Task: estimate the r²SCAN+D3(BJ) result for CaCdF$_2$Cl$_2$ in P2/m.
Answer: mean interatomic distance between cadmium and its 7 nearest neighbouring atoms 2.493 Å and mean interatomic distance between calcium and its 7 nearest neighbouring atoms 2.501 Å